Calculated properties

At the r2SCAN meta-GGA level, Pd₈As [#65] shows a magnetic moment of 0.0 μB/atom.

At the HSE06 hybrid DFT level, Li₇NbO₆ [#146] shows a magnetic moment of 0.0 μB/atom.

According to r2SCAN meta-GGA, YHf₆Pt₇Ge₇ [#146] has a magnetic moment of 0.0 μB/atom.

According to HSE06 hybrid DFT, Ba₃SnTe₄ [#35] has a V/N of 41 A^3/atom.

At the r2SCAN+U level, Sr₈Cu₄(NO₄)(AsO₄)₇ [#6] shows an incompressibility of 66 GPa.

According to DFT (PBEsol), Ti₂Pd₂In [#127] has an incompressibility of 148 GPa.

According to band alignment in DD-RSH-CAM (as a correction to r2SCAN+rVV10), the (001) LiMgCd₄Zn₅InS₁₂ surface [#10] (against: water) has a CBM energy above the H⁺/H₂ level at pH 7 (DD-RSH-CAM) of -0.45 eV, an OER driving force of valence-band holes (DD-RSH-CAM, pH 7) of 2.59 eV and a limiting driving force for water splitting at pH 7 (DD-RSH-CAM) of -0.45 eV.

At the PBE0 level, Sr₁₆Hf₇WO₃₂ [#10] shows a calculated bandgap of 2.4 eV.

At the r2SCAN+U level, FeCrO₃ [#155] shows an elastic shear modulus of 105 GPa and a Young's modulus of 272 GPa.

At the r2SCAN meta-GGA level, L12 Pt3Sn [Pm-3m] shows an area-averaged γ of the equilibrium crystal shape (ECS) of 1.48 J m⁻², an equilibrium crystal shape (ECS) flatness of 1, a Wulff shape elongation of 1, an equilibrium crystal shape (ECS) sphericity Ψ of 0.95 and an E_form (5 nm NP) of -0.202 eV atom⁻¹.

At the r2SCAN meta-GGA level, Zr₂WC₃ [#12] shows an elastic shear modulus of 179 GPa and a Young's modulus of 442 GPa.

According to r2SCAN+rVV10, Ti₂SbTe₂ [#194] has a V/N of 25 A^3/atom.